Computed values

BaPbV2Se6 [#187], pressurized to 4 GPa by DFT-PBEsol → net moment 0.14 μB/atom